r2SCAN ΔSCF on r2SCAN+rVV10 geometries gives an O atom (in C6H17HfN2O; bonded to H and Hf, and to Hf of the surface) of the adsorbed product of the step O-Hf(NEtMe)3* + H2O → O-Hf(NEtMe)2(OH)* + HNEtMe (earlier: Hf(NEtMe)4 binds at O-H and loses NEtMe as HNEtMe) on hydroxylated monoclinic HfO$_{2}$ ($\bar{1}$11) facet with 2.3 terminal OH and 2.3 μ-OH groups per nm² (surface coverage 0.76 nm⁻²) (remark: its lab check passed, but had no case like this; the product may have lower forms) an O 1s BE (vs. E$_{vac}$ of the adsorbate-free surface, one-point calibration to experiment) of 537.32 eV, an O 1s chemical shift referenced to the substrate's own O 1s line of 2.11 eV, an initial-state contribution to the substrate-referenced oxygen 1s binding-energy shift of 1.03 eV and an O 1s core-level shift from the substrate line (final-state part only) of 1.08 eV.
r2SCAN with HSE06 band edges predicts that substitutional Cl on the N site (ClN) in YAl$_{3}$N$_{4}$ in Cm, monoclinic (ordered alloy, Wyckoff position 2a, coordinated by 4 Al at an average distance of 2.02 Å, chemical potentials referenced to the elemental phases) (remark: a lower state may be missing; not converged with the cell's size; not checked against measurements) has a formation energy with the Fermi level at midgap of -0.73 eV and a thermodynamically stable charge state at E$_{F}$ = E$_{VBM}$ + E$_{g}$/2 of 2 e.
PBEsol ΔSCF on r2SCAN geometries gives interstitial O next to interstitial O in HfZrO4 in Pc (polar orthorhombic phase, Hf and Zr in alternate (001) planes, charge 0, on the O site with 2 Zr at 2.04 to 2.16 Å and 1 Hf at 2.13 Å, atom: Zr with 8 O at 2.03 to 2.31 Å, 2.1 Å from the defect) (remark: such values missed their lab check, which had only other elements) a Zr 3d XPS chemical shift relative to the defect-free host of -0.14 eV.
r2SCAN+rVV10 predicts that neighbouring upper- and lower-sublayer Se vacancies in free-standing monolayer 1T-PtSe$_{2}$ has an equilibrium charge state at midgap of 0.00 e.
HISS gives a regular Sn-Al bond with added H near the interface of amorphous Al2O3 on SnO(001) (located in SnO, interface 1 at a distance of 0.7 Å) (remark: one site in one model; the passivant doesn't stay bonded at the defect; the defect moves or rebonds away from this site; not checked against measurements) a defect passivation energy with a reservoir of H$_{2}$ molecules and a mid-gap Fermi level in SnO (negative for an exothermic reaction) of 0.13 eV.
LC-ωPBE-D3(BJ)/SMD//B3LYP-D4 predicts that water attack on the SiN_x model cluster Si(NHSiH$_{3}$)(NH$_{2}$)$_{2}$-NHSiH$_{3}$ in the aqueous phase with rupture of the Si–N bond (extra explicit H2O: 3, medium: pure water, mechanism: associative) (remark: this method missed its lab check; ωB97M-V's Si-N barriers are far below those from measured etch rates) has a ΔG‡ at 25 °C (maximum rise in G from the reactants or any prior minimum) of 76.9 kJ/mol and a per-bond log10 TST rate (rate in s⁻¹) in water alone at T = 25 °C of -0.7.
r2SCAN+rVV10 gives the reaction Ge2H6(g) → GeH3* + GeH3* (dissociative adsorption; GeH3 goes to the Si atom and GeH3 to the C atom) at the two atoms of one dimer (bare Si and bare C) on otherwise H-saturated Si(001)(2×1) (lateral cell area of 2.36 nm²) (remark: not checked against measurements) an adsorption energy before reaction (negative if bound) of -0.38 eV and a reaction energy relative to the separated reactants, product at the best site found of -2.26 eV.
B2GP-PLYP-D3(BJ)//ωB97X-D3(BJ) gives the gas-phase electron-impact dissociative ionization SnH$_{2}$(SiH$_{3}$) + e⁻ → H⁺ + SnH(SiH$_{3}$) + 2e⁻ (remark: not checked against measurements) a thermochemical threshold at 0 K of 15.63 eV.
DFT (r2SCAN) predicts that rhenium at the [1$\bar{1}$0] tilt Σ3 (112) symmetric coincidence-site-lattice grain boundary in BCC Mo (one solute per 0.73 nm² of boundary area) (remark: this method missed its lab check) has an E$_{seg}$ at the most favorable segregation site, relative to a substitutional site in bulk Mo (negative if bound) of -0.15 eV.
vdW-DF2 predicts that HNMe2 adsorbed on bare θ-TaN(0001), ending in Ta (intact molecule, surface coverage 1.12 nm^-2) (remark: the same calculation in r2SCAN+rVV10 missed its lab check; the surface is metastable, as it has a lower form) has an E$_{ads}$ (negative for stable adsorption) of -1.07 eV.
DFT (r2SCAN) predicts that the Al-B pair (Al on Cu's site and interstitial B) in copper in Fm$\bar{3}$m, cubic (108-site supercell, pair separation 3.17 Å, 3 common host neighbors, B coordinated by 6 Cu) has a nearest B–Cu separation of 1.94 Å.
transition-state theory on CCSD(T)//PBE0-D3(BJ) gives the gas-phase reaction InCl2(NHEt) → InHCl2 + HN=CHMe (remark: not checked against measurements) a lg(k∞/s⁻¹) at T = 200 °C of -4.0, a lg(k∞/s⁻¹) at T = 300 °C of -1.0 and a lg(k∞/s⁻¹) at T = 400 °C of 1.1.